Simulation summary

Q: What does PBEsol+DMFT give for Sr2Fe2BiAsN (space group Cm, No. 8) (1/1 superlattice) (remark: not the ground state)?
A: The max. long-lived d moment (PM state) is 0.769 μ_B, the largest equal-time local magnetic moment of any d shell is 1.985 μ_B and the mass enhancement m*/m is 1.753.